DFT results

Calculations on Pca2₁ Hf0.5Zr0.5O2 with Ca on 6.25% and W on 6.25% of the cation sites (stress-free, one quasi-random Hf14Zr14Ca2W2O64 cell, uniform polarization reversal through the tetragonal structure) with r2SCAN+rVV10 (remark: this method missed its lab check; real films switch at far lower fields) yield a homogeneous-switching coercive field from the path's steepest slope, forward of 8.9 MV/cm and an intrinsic switching field from the maximum slope of the energy path, backward of 9.6 MV/cm.